Calculations on Pd31FeLa16B32C16 in I-42m with DFT-PBEsol yield an E_form of -0.55 eV/atom. Calculations on Nb2CH2 in P-3m1 with DFT (r2SCAN) yield a contribution of {0001} to the surface area of the equilibrium crystal shape (ECS) of 32.3 %. Calculations on chalcopyrite CdSnP2 in I-42d (start: r²SCAN) with G₀W₀@r2SCAN yield an energy of the minimum direct gap above Eg in r²SCAN-based G₀W₀ of 0.00 eV. With r2SCAN+rVV10, we obtain for La7Ir5 in C2/m an atomic volume of 27.3 Å3/atom. With DFT (r2SCAN), we obtain for InNi9Sb2 in P4/mmm a mean formation energy of a set of vacancies of 1.09 eV. Calculations on the (102) surface of In2GeSe in I-42d with DFT (r2SCAN) yield a surface energy γ of 0.53 J/m2. Calculations on Pd5ErSi in P4/mmm with DFT (r2SCAN) yield a shear elastic modulus of 63 GPa and an E of 168 GPa. Calculations on W4NbTa4 in I4/mmm with DFT (r2SCAN) yield a total magnetic moment per atom of 0.00 Bohr magnetons per atom. Calculations on Cs8K8Pb15TcCl48 in P1 with r2SCAN+rVV10 yield a shear elastic modulus of 8 GPa and an E of 22 GPa. With r2SCAN+rVV10, we obtain for Ga2CuAsTe2 in Cm a shear elastic modulus of 32 GPa and an E of 83 GPa. Calculations on the (0001) surface of ilmenite-type ZnTiO3 in R-3 with DFT (r2SCAN) yield an anion-site hydrogen adsorption energy ΔE_ads of 0.93 eV. With the study of a defect (r2SCAN, against HSE06's band edges), we obtain for interstitial Cu in Ag2ZnIn2S5 in Cm a formation energy of the defect with the Fermi level at mid-gap, under growth conditions that favour it of 0.70 eV and an interstitial formation energy at mid-gap (elemental reference) of 0.45 eV. Calculations on CdHgMg2S4 in I-42m with DFT-PBEsol yield a theoretical lowest direct bandgap of 1.53 eV and a theoretical band gap including spin-orbit coupling of 1.51 eV. Calculations on cadmium diarsenide in P2_1/c with r2SCAN+rVV10 yield an incompressibility of 50 GPa. Calculations on alpha-gadolinium dicarbide (001) with DFT (r2SCAN) yield an adsorption energy of intact NH3 (r²SCAN) of -0.75 eV. With vdW-DF3-opt2, we obtain for Nb2Te in P4/nmm an E_form of -0.28 eV/atom. Calculations on a neutral Te vacancy in ZnBe3Te4 in P-43m (Te-rich) with r2SCAN+rVV10 yield an E_f of 3.88 eV. With DFT (r2SCAN), we obtain for Cu24Hf18Si12C in Amm2 (no spin) an atomic volume of 14.8 Å3/atom. Calculations on Ir2La2Si (110) in C2/c with DFT (r2SCAN) yield a WF of 2.30 eV. With r2SCAN+rVV10, we obtain for ScTeSe4 (100) in C2/m a WF of 6.15 eV. With rev-vdW-DF2, we obtain for IrNdI in R-3m (remark: 4f moments left out) a total magnetic moment per atom of 0.00 Bohr magnetons per atom. With r2SCAN+rVV10, we obtain for Pb15SbSe16 in Im-3m an E_form of -0.62 eV/atom. With DFT (r2SCAN), we obtain for Cu3YS3 (10-11) in R-3 a surface energy γ of 0.58 J/m2. With DFT-PBEsol, we obtain for Ti2ZnIn in P4/mmm an atomic volume of 16.6 Å3/atom.